Simulation summary

1. Be2BaP2 (I4/mmm): r2SCAN CBM effective mass 0.52 m0
2. magnesium cyanamide (R-3m), under 4 GPa pressure: PBEsol CBM effective mass 0.95 m0
3. RhAgS2 (R3m): SCAN CBM effective mass 0.29 m0
4. AlIn6P4As3 (R3m): r2SCAN+rVV10 CBM effective mass 0.07 m0
5. AgRhGeS4 (Imma): r2SCAN CBM effective mass 0.48 m0
6. NbAlPb2O6 (Fm-3m): r2SCAN+rVV10 (remark: doubtful) CBM effective mass 0.66 m0
7. BiAgF4 (P4/mmm): TASK CBM effective mass 0.55 m0
8. CdTiBr6 (R-3): PBEsol CBM effective mass 1.22 m0
9. InSc2YN4 (P4/mmm): mBJ CBM effective mass 0.26 m0
10. Zn3HgTe2S2 (Cm): r2SCAN CBM effective mass 0.12 m0
11. CsRb2MgBr5 (Immm): mBEEF CBM effective mass 0.42 m0
12. Hg2TiSe2S2 (Fmm2): HSE06 (remark: doubtful) CBM effective mass 0.41 m0
13. Sc2SiGeS6 (R3): r2SCAN+D3(BJ) CBM effective mass 1.19 m0
14. Zr3Zn2O8 (C2/m): PBEsol CBM effective mass 0.68 m0
15. Bi2S2Se (R-3m): r2SCAN+D3(BJ) CBM effective mass 0.20 m0
16. InSc2Y3N6 (C2/m): r2SCAN (remark: doubtful) CBM effective mass 0.35 m0
17. AgMn2GaTe4 (I-42m): r2SCAN CBM effective mass 0.71 m0
18. InGaAl3N5 (R3m): r2SCAN CBM effective mass 0.26 m0
19. ZnSiPSb (Cc): PBEsol+D3(BJ) CBM effective mass 0.37 m0
20. Ga2In2Se3Te (Cm): optB86b-vdW CBM effective mass 0.09 m0
21. BiIn2AgI6 (R3): AM05 CBM effective mass 0.44 m0
22. Sr2SbI (R-3m): PBEsol CBM effective mass 0.36 m0
23. CsAuSe (Cmcm): r2SCAN CBM effective mass 0.37 m0
24. HfSn2S2Se4 (P3m1): LDA (remark: doubtful: the gap is so narrow that the bands may be inverted) CBM effective mass 0.42 m0
25. Au3NbSe2Te2 (Cmm2): HSE06 CBM effective mass 0.40 m0
26. WMo2S5Se (P3m1): GFN1-xTB (tight binding) (remark: doubtful: it relaxed to a cell whose proportions differ from the given one's by over 8%) CBM effective mass 0.85 m0
27. SnSrNa2Cl6 (R3): TASK CBM effective mass 2.88 m0
28. VAgBeO4 (I-4): MN15-L (remark: doubtful) CBM effective mass 1.98 m0
29. RbIBr2 (P63/mmc): LDA CBM effective mass 0.91 m0
30. ordered CdBr1.25Cl0.75 (Pm): MS1 CBM effective mass 0.34 m0
31. Zn3PbS4 (P-43m): optB88-vdW CBM effective mass 0.31 m0
32. BeCdZn2S4 (R3m): PBEsol CBM effective mass 0.20 m0